MgAl2SiN4 (I-42m, no. 121) by r²SCAN (remark: signs depend on the cell's orientation) -> electronic contribution to the electro-optic coefficient r63 0.07 pm/V, electronic contribution to the electro-optic coefficient r41 0.07 pm/V
Cu2In2Te3S (C2, no. 5) by r2SCAN+rVV10 -> Cu RMS displacement per axis at 298 K 0.134 Å, In RMS displacement per axis at 298 K 0.117 Å, Te RMS displacement per axis at 298 K 0.108 Å, S RMS displacement per axis at 298 K 0.108 Å
Ca2VO4Cl (Pbcm, no. 57), antisite Cl on the O sublattice, at (0.46, 0.23, 0.62) on a 8e lattice site by r2SCAN with HSE06 band edges (remark: further charges may be stable) -> crossing-point barrier for nonradiative multiphonon hole capture by the center in charge state 0 0.89 eV
MoS2Cl3 (P2_1/c, no. 14) by HSE06 -> highest Mo on-site moment magnitude within atom-centered spheres 0.66 Bohr magnetons
IrI4 (C2/m), 193Ir Mössbauer spectrum by r2SCAN+rVV10 -> quadrupolar splitting for Ir 0.68 mm/s, Ir-site V_zz 4.24 ×10²¹ V/m², asymmetry parameter η of the Ir EFG tensor 0.53
IrGaB (Cmcm, no. 63) by r²SCAN -> Ir-site V_zz -16.1 ×10²¹ V/m², asymmetry parameter η of the Ir EFG tensor 0.36, Ir NQCC (absolute value) 318 MHz, highest zero-field quadrupole resonance frequency of the Ir nuclei 162 MHz
URuSi (Pnma, no. 62), 99Ru Mössbauer spectrum by r²SCAN -> δ(Ru) relative to metallic Ru -0.16 mm/s, quadrupole coupling eQV_zz at the Ru site 0.24 mm/s
InGaTe3 (Cc) by HSE06 + spin-orbit coupling -> undoped Seebeck coefficient along the best-conducting direction at 600 K -83 μV K⁻¹, undoped Seebeck coefficient along the third-best conducting direction at 600 K 3 μV K⁻¹
Hf4PtGe (P4/mcc) by r²SCAN -> Hf-site V_zz 10.0 ×10²¹ V/m², asymmetry parameter η of the Hf EFG tensor 0.11, Hf NQCC (absolute value) 817 MHz, highest zero-field quadrupole resonance frequency of the Hf nuclei 175 MHz, Pt-site V_zz -12.3 ×10²¹ V/m², asymmetry parameter η of the Pt EFG tensor 0.00
GdOs2Si2 (I4/mmm, no. 139) by r²SCAN -> Os-site V_zz 18.6 ×10²¹ V/m², asymmetry parameter η of the Os EFG tensor 0.00
a-BaO/Si interface by r²SCAN (remark: a learned potential made the glass; this method failed its lab check) -> mass density of the insulator 5.281 g/cm3, electronic contribution to the insulator's dielectric constant 3.736
V2Co3Pt4 (C2/m, no. 12) by r²SCAN -> V-site V_zz 1.74 ×10²¹ V/m², asymmetry parameter η of the V EFG tensor 0.10, V NQCC (absolute value) 2.19 MHz, highest zero-field quadrupole resonance frequency of the V nuclei 0.468 MHz
4H-BaRhO3 (P6_3/mmc, no. 194) by r²SCAN -> Curie transition temperature 248 K, stiffness constant D in the magnon dispersion E = Dq² 291 meV Å², A_exch 1.7 pJ/m
ordered Ba0.75Sr0.25O (Cmmm, no. 65), native Sr interstitial, in the growth environment that most promotes this defect by r2SCAN with HSE06 band edges (remark: further charges may be stable) -> defect formation energy at mid-gap 0.84 eV
RbCoUS3 (Cmcm, no. 63) by r²SCAN -> ⟨q_Bader⟩(Rb) 0.84 e, ⟨q_Bader⟩(Co) 0.63 e, ⟨q_Bader⟩(U) 2.01 e, ⟨q_Bader⟩(S) -1.16 e
FeNi2ZnN (P4/mmm, no. 123) by r2SCAN + spin-orbit coupling -> MAE/V 0.97 MJ/m³, magnetic anisotropy energy (MAE) 0.32 meV per magnetic atom